r2SCAN+rVV10 gives the band of the O-H stretch of weakly hydrogen-bonded OH bonded to Si (one mode per cell) at the reacting site before the step O-HfBr3* + H2S → O-HfBr2(SH)* + HBr (earlier: HfBr4 binds at O-H and loses Br as HBr) on (101) surface of α-cristobalite SiO2 with 4.9 Q³ silanols/nm² (cell covering 1.6 square nanometres) a mean length of the bonds involved in the stretch of 0.969 Å, a Cartesian IFC between the bonded atoms in the bond direction of 45.1 eV/Å² and a d(H···Br) of 2.40 Å.